Computed values

Al(CH3)3* + RuF5* → Al(CH3)3F* + RuF4* on Ru(0001) by rev-vdW-DF2 (remark: this method missed its lab check; a lower path, on which other bonds change too, may exist; no saddle, as the path falls straight to the products; further bonds break past the saddle) => maximum energy along the proposed reaction path, relative to the separately adsorbed reactants 0.25 eV
TiI2_ad + H_ad → TiI_ad + HI_ad on TiSi(210) (Si-terminated, b < c < a) by optB88-vdW//rev-vdW-DF2 (remark: the same calculation in rev-vdW-DF2 missed its lab check; no saddle, and the path may rise further) => maximum energy along the proposed reaction path, relative to the separately adsorbed reactants 2.29 eV
the reaction IrH* + H* → Ir* + H2* on Ir(111) by rev-vdW-DF2 (remark: this method missed its lab check; probably too high; no saddle, and the path may rise further; the top lies below the separated reactants or products) => maximum energy along the proposed reaction path, relative to the separately adsorbed reactants 1.00 eV
the reaction Ta(CH3)3Cl2* + AlCl2* → Ta(CH3)3Cl* + AlCl3* on Al-terminated Al3Ta(110) by rev-vdW-DF2 (remark: this method missed its lab check; an adsorbed state has a lower form, perhaps behind a barrier; the barrier may be too low, as DFT didn't follow the whole path; no saddle, as the path falls straight to the products) => maximum energy along the proposed reaction path, relative to the separately adsorbed reactants 0.33 eV
elementary step MoBr2* + H* → MoBr* + HBr* on Mo(111) by RPBE//rev-vdW-DF2 (remark: probably too high; no saddle, and the path may rise further) => maximum energy along the proposed reaction path, relative to the separately adsorbed reactants 2.47 eV
reaction of adsorbed Ta(NH2)I2 with adsorbed H to form adsorbed Ta(NH2)I and HI on the N-terminated (10-11) surface of ε-TaN by optB88-vdW//rev-vdW-DF2 (remark: the same calculation in rev-vdW-DF2 missed its lab check; a much lower path may exist; no saddle, and the path may rise further) => maximum energy along the proposed reaction path, relative to the separately adsorbed reactants 2.99 eV
the reaction Al(CH3CH(CH2)CH3)3* + ScI3* → Al(CH3CH(CH2)CH3)3I* + ScI2* on Al/Sc-terminated Al3Sc(111) by RPBE//rev-vdW-DF2 (remark: no saddle, and the path may rise further) => maximum energy along the proposed reaction path, relative to the separately adsorbed reactants 0.84 eV